- Ga1 In1 O4 Zn1 (No. 10), Li diffusing interstitially, with its cations ordered, path: the lowest for long-range travel along one line, charge +1: r2SCAN meta-GGA (remark: a rival form or path lies close; not checked against measurements) ΔVm (> 0 if the migration barrier rises under compression) 2.6 Å3, strain derivative of the migration barrier for biaxial strain in the (001) plane (tensile positive) 0 meV/%, dE_m/dε (uniaxial stress ∥ [100], tensile ε > 0) -40 meV/%
- Mo (Im-3m), V migration by the vacancy mechanism, path: the lowest for long-range travel, on Mo's site, paired with a vacancy of Mo: r2SCAN meta-GGA (remark: a rival form or path lies close; the same calculation in PBEsol missed its lab check) ΔVm (> 0 if the migration barrier rises under compression) 1.3 Å3, lowest slope of migration energy vs. tensile biaxial strain in the (110) plane among hop orientations -60 meV/%, dE_m/dε for in-plane biaxial strain, (110) plane (ε > 0 in tension, max. over orientations) 11 meV/%, dE_m/dε (uniaxial stress ∥ [100], tensile ε > 0) -11 meV/%
- Ni, Ni-vacancy-assisted migration of Ni-site Cu, path: the lowest for long-range travel: GGA-PBEsol (remark: a rival form or path lies close; the same calculation in RPBE missed its lab check) ΔVm (> 0 if the migration barrier rises under compression) 1.6 Å3, lowest slope of migration energy vs. tensile biaxial strain in the (111) plane among hop orientations -32 meV/%, dE_m/dε for in-plane biaxial strain, (111) plane (ε > 0 in tension, max. over orientations) -32 meV/%, min. dE_m/dε over orientations (uniaxial stress ∥ [100], tensile ε > 0) -85 meV/%, maximum strain derivative of the migration barrier over orientations, uniaxial stress along [100] (tensile strain positive) 38 meV/%
- rutile SnO2 (P42/mnm), Si migration by the vacancy mechanism, path: the lowest for long-range travel along one line, on Sn's site, paired with a vacancy of Sn, charge -4: GGA-PBEsol (remark: a rival form or path lies close; not checked against measurements) ΔVm (> 0 if the migration barrier rises under compression) 3.7 Å3, strain derivative of the migration barrier for biaxial strain in the (001) plane (tensile positive) -197 meV/%, min. dE_m/dε over orientations (uniaxial stress ∥ [100], tensile ε > 0) -40 meV/%, maximum strain derivative of the migration barrier over orientations, uniaxial stress along [100] (tensile strain positive) -36 meV/%
- 4H-SiC, Si-vacancy-assisted migration of Si-site B, path: the lowest for long-range travel within one plane, charge -2: HSE06 hybrid DFT (remark: a rival form or path lies close; the pair may not be bound; not checked against measurements) ΔVm (> 0 if the migration barrier rises under compression) -0.4 Å3
- Al (Fm-3m), Mn migration by the vacancy mechanism, path: the lowest for long-range travel, on Al's site, paired with a vacancy of Al: r2SCAN meta-GGA (remark: a rival form or path lies close; the same calculation in PBEsol missed its lab check) ΔVm (> 0 if the migration barrier rises under compression) 5.5 Å3, lowest slope of migration energy vs. tensile biaxial strain in the (111) plane among hop orientations -55 meV/%, dE_m/dε for in-plane biaxial strain, (111) plane (ε > 0 in tension, max. over orientations) -20 meV/%, min. dE_m/dε over orientations (uniaxial stress ∥ [100], tensile ε > 0) -67 meV/%, maximum strain derivative of the migration barrier over orientations, uniaxial stress along [100] (tensile strain positive) 17 meV/%
- zinc-blende GaAs (F-43m), Al migration by the vacancy mechanism, path: the lowest for long-range travel, on Ga's site, paired with a vacancy of Ga, charge -3: GGA-PBEsol (remark: a rival form or path lies close; the same calculation in r2SCAN missed its lab check) ΔVm (> 0 if the migration barrier rises under compression) 1.5 Å3, lowest slope of migration energy vs. tensile biaxial strain in the (001) plane among hop orientations -46 meV/%, dE_m/dε for in-plane biaxial strain, (001) plane (ε > 0 in tension, max. over orientations) 70 meV/%, min. dE_m/dε over orientations (uniaxial stress ∥ [110], tensile ε > 0) -24 meV/%, maximum strain derivative of the migration barrier over orientations, uniaxial stress along [110] (tensile strain positive) 52 meV/%
- N1 Ti1, Ti-vacancy-assisted migration of Ti-site Cu, path: the lowest for long-range travel: RPBE (remark: a rival form or path lies close; not checked against measurements) ΔVm (> 0 if the migration barrier rises under compression) 7.2 Å3, lowest slope of migration energy vs. tensile biaxial strain in the (001) plane among hop orientations -187 meV/%, dE_m/dε for in-plane biaxial strain, (001) plane (ε > 0 in tension, max. over orientations) -170 meV/%, min. dE_m/dε over orientations (uniaxial stress ∥ [100], tensile ε > 0) -83 meV/%, maximum strain derivative of the migration barrier over orientations, uniaxial stress along [100] (tensile strain positive) -69 meV/%
- Al1 N1, Si diffusing interstitially, path: the lowest for long-range travel within one plane, charge +4: r2SCAN meta-GGA (remark: depends on the cell's size; a rival form or path lies close; not checked against measurements) ΔVm (> 0 if the migration barrier rises under compression) 8.2 Å3, strain derivative of the migration barrier for biaxial strain in the (001) plane (tensile positive) -60 meV/%, min. dE_m/dε over orientations (uniaxial stress ∥ [100], tensile ε > 0) -24 meV/%, maximum strain derivative of the migration barrier over orientations, uniaxial stress along [100] (tensile strain positive) -16 meV/%
- corundum (Al2O3), S diffusing interstitially, path: the lowest for long-range travel, charge +2: r2SCAN meta-GGA (remark: a rival form or path lies close; not checked against measurements) ΔVm (> 0 if the migration barrier rises under compression) 2.9 Å3, strain derivative of the migration barrier for biaxial strain in the (001) plane (tensile positive) -39 meV/%, min. dE_m/dε over orientations (uniaxial stress ∥ [100], tensile ε > 0) -98 meV/%, maximum strain derivative of the migration barrier over orientations, uniaxial stress along [100] (tensile strain positive) 104 meV/%
- ordered Hf0.5Zr0.5O2 (No. 7), As diffusing interstitially, an ordered alloy, path: the lowest for long-range travel along one line, charge -1: GGA-PBEsol (remark: a rival form or path lies close; not checked against measurements) ΔVm (> 0 if the migration barrier rises under compression) -2.6 Å3, strain derivative of the migration barrier for biaxial strain in the (001) plane (tensile positive) 75 meV/%, dE_m/dε (uniaxial stress ∥ [100], tensile ε > 0) -16 meV/%
- cubic diamond (C), Mg diffusing interstitially, path: the lowest for long-range travel, charge +2: HSE06 hybrid DFT (remark: the same calculation in r2SCAN missed its lab check) ΔVm (> 0 if the migration barrier rises under compression) 1.3 Å3, strain derivative of the migration barrier for biaxial strain in the (001) plane (tensile positive) -66 meV/%, min. dE_m/dε over orientations (uniaxial stress ∥ [110], tensile ε > 0) -174 meV/%, maximum strain derivative of the migration barrier over orientations, uniaxial stress along [110] (tensile strain positive) 109 meV/%
- orthorhombic NiSi (No. 62), Ni-vacancy-assisted migration of Ni-site Zr, path: the lowest for long-range travel along one line: GGA-PBEsol (remark: a rival form or path lies close; not checked against measurements) ΔVm (> 0 if the migration barrier rises under compression) 6.9 Å3, strain derivative of the migration barrier for biaxial strain in the (001) plane (tensile positive) -187 meV/%, dE_m/dε (uniaxial stress ∥ [100], tensile ε > 0) -171 meV/%
- Rh (Fm-3m), H migration by the interstitial mechanism, path: the lowest for long-range travel: r2SCAN meta-GGA (remark: the same calculation in PBEsol missed its lab check) ΔVm (> 0 if the migration barrier rises under compression) 1.3 Å3, lowest slope of migration energy vs. tensile biaxial strain in the (111) plane among hop orientations -78 meV/%, dE_m/dε for in-plane biaxial strain, (111) plane (ε > 0 in tension, max. over orientations) -18 meV/%, dE_m/dε (uniaxial stress ∥ [100], tensile ε > 0) -9 meV/%
- CuAu-I ordered InGaAs2 (P-4m2), N migration by the vacancy mechanism, an ordered alloy, path: the lowest for long-range travel along one line, on As's site, paired with a vacancy of As, charge +1: GGA-PBEsol (remark: a rival form or path lies close; not checked against measurements) ΔVm (> 0 if the migration barrier rises under compression) 8.4 Å3, strain derivative of the migration barrier for biaxial strain in the (001) plane (tensile positive) 70 meV/%, smallest (signed) strain coefficient of the migration barrier over all orientations, uniaxial tension along tetragonal [100] -61 meV/%, maximum strain derivative of the migration barrier over orientations, for tensile strain under uniaxial stress along [100] of the tetragonal cell 126 meV/%
- Ru, B diffusing interstitially, path: the lowest for long-range travel along one line: RPBE (remark: the same calculation in PBEsol missed its lab check) ΔVm (> 0 if the migration barrier rises under compression) 2.2 Å3, strain derivative of the migration barrier for biaxial strain in the (001) plane (tensile positive) -283 meV/%, dE_m/dε (uniaxial stress ∥ [100], tensile ε > 0) -105 meV/%
- rutile GeO2 (No. 136), F diffusing interstitially, path: the lowest for long-range travel along one line, charge -1: HSE06 hybrid DFT (remark: a rival form or path lies close; not checked against measurements) ΔVm (> 0 if the migration barrier rises under compression) 1.7 Å3, strain derivative of the migration barrier for biaxial strain in the (001) plane (tensile positive) -37 meV/%, min. dE_m/dε over orientations (uniaxial stress ∥ [100], tensile ε > 0) -76 meV/%, maximum strain derivative of the migration barrier over orientations, uniaxial stress along [100] (tensile strain positive) 55 meV/%
- Au, F diffusing interstitially, path: the lowest for long-range travel: RPBE (remark: the same calculation in PBEsol missed its lab check) ΔVm (> 0 if the migration barrier rises under compression) -0.3 Å3, lowest slope of migration energy vs. tensile biaxial strain in the (111) plane among hop orientations -21 meV/%, dE_m/dε for in-plane biaxial strain, (111) plane (ε > 0 in tension, max. over orientations) 9 meV/%, dE_m/dε (uniaxial stress ∥ [100], tensile ε > 0) 0 meV/%
- wurtzite ZnO (P63mc), Si migration by the vacancy mechanism, path: the lowest for long-range travel within one plane, on Zn's site, paired with a vacancy of Zn, charge 0: HSE06 hybrid DFT (remark: a rival form or path lies close; not checked against measurements) ΔVm (> 0 if the migration barrier rises under compression) -3.1 Å3, strain derivative of the migration barrier for biaxial strain in the (001) plane (tensile positive) 7 meV/%, min. dE_m/dε over orientations (uniaxial stress ∥ [100], tensile ε > 0) -9 meV/%, maximum strain derivative of the migration barrier over orientations, uniaxial stress along [100] (tensile strain positive) 21 meV/%
- hexagonal La2O3 (No. 164), Si diffusing interstitially, path: the lowest for long-range travel within one plane, charge 0: GGA-PBEsol (remark: a rival form or path lies close; not checked against measurements) ΔVm (> 0 if the migration barrier rises under compression) 3.9 Å3, strain derivative of the migration barrier for biaxial strain in the (001) plane (tensile positive) 36 meV/%, min. dE_m/dε over orientations (uniaxial stress ∥ [100], tensile ε > 0) -24 meV/%, maximum strain derivative of the migration barrier over orientations, uniaxial stress along [100] (tensile strain positive) 63 meV/%
- cubic BAs, N diffusing interstitially, path: the lowest for long-range travel, charge -1: r2SCAN meta-GGA (remark: a rival form or path lies close; not checked against measurements) ΔVm (> 0 if the migration barrier rises under compression) 1.0 Å3, lowest slope of migration energy vs. tensile biaxial strain in the (001) plane among hop orientations -28 meV/%, dE_m/dε for in-plane biaxial strain, (001) plane (ε > 0 in tension, max. over orientations) -5 meV/%, min. dE_m/dε over orientations (uniaxial stress ∥ [110], tensile ε > 0) -123 meV/%, maximum strain derivative of the migration barrier over orientations, uniaxial stress along [110] (tensile strain positive) 95 meV/%
- diamond cubic Si (Fd-3m), Bi migration by the vacancy mechanism, path: the lowest for long-range travel, on Si's site, paired with a vacancy of Si, charge -1: HSE06 hybrid DFT (remark: a change of spin could lower the barrier; the same calculation in r2SCAN missed its lab check) ΔVm (> 0 if the migration barrier rises under compression) -10.1 Å3, lowest slope of migration energy vs. tensile biaxial strain in the (001) plane among hop orientations 52 meV/%, dE_m/dε for in-plane biaxial strain, (001) plane (ε > 0 in tension, max. over orientations) 96 meV/%, min. dE_m/dε over orientations (uniaxial stress ∥ [110], tensile ε > 0) -41 meV/%, maximum strain derivative of the migration barrier over orientations, uniaxial stress along [110] (tensile strain positive) 90 meV/%
- HfO2 (Pca21), S migration by the vacancy mechanism, path: the lowest for long-range travel along one line, on O's site, paired with a vacancy of O, charge +2: r2SCAN meta-GGA (remark: a rival form or path lies close; not checked against measurements) ΔVm (> 0 if the migration barrier rises under compression) 5.0 Å3, strain derivative of the migration barrier for biaxial strain in the (001) plane (tensile positive) -199 meV/%, dE_m/dε (uniaxial stress ∥ [100], tensile ε > 0) -93 meV/%
- Ga1 P1, Si diffusing interstitially, path: the lowest for long-range travel, charge +2: r2SCAN meta-GGA (remark: a rival form or path lies close; not checked against measurements) ΔVm (> 0 if the migration barrier rises under compression) -0.9 Å3, lowest slope of migration energy vs. tensile biaxial strain in the (001) plane among hop orientations -12 meV/%, dE_m/dε for in-plane biaxial strain, (001) plane (ε > 0 in tension, max. over orientations) 41 meV/%, min. dE_m/dε over orientations (uniaxial stress ∥ [110], tensile ε > 0) -91 meV/%, maximum strain derivative of the migration barrier over orientations, uniaxial stress along [110] (tensile strain positive) 79 meV/%